Compound & Symmetry & Method & Result \\
\hline
Cs2CdIBr3 & P4/nmm & r2SCAN+rVV10 & ρ_calc 4.46 g/cm3; decomposition energy (negative if stable) 3 meV/atom; cohesive energy 2.84 eV atom⁻¹ \\
rubidium ferrite & P2_12_12_1, #19 & r2SCAN+U & ρ_calc 4.26 g/cm3 \\